Simulation summary

HSE06 with spin–orbit coupling predicts that the Ge0.6875Si0.3125/Ge0.84375Si0.15625 interface, pseudomorphic on Ge(001) has a conduction band step from Ge0.6875Si0.3125 to Ge0.84375Si0.15625 of 0.180 eV, a valence band step from Ge0.84375Si0.15625 to Ge0.6875Si0.3125 of -0.089 eV, a computed band gap E_g of Ge0.6875Si0.3125 of 0.753 eV and a computed band gap E_g of Ge0.84375Si0.15625 of 0.844 eV. r²SCAN predicts that the 6H-SiC(0001)/dicobalt silicide interface has an interfacial energy σ of 2.09 J/m². r2SCAN+rVV10 with HSE06 band edges predicts that molybdenum(110) bonded to calcium fluoride (111) has an n-type Schottky barrier of 3.24 eV. r2SCAN with HSE06 band edges gives the 3C-SiC(110)/iridium ditelluride interface (remark: this method failed its lab check) an n-type Schottky barrier of 0.71 eV and a p-type Schottky barrier of 1.51 eV.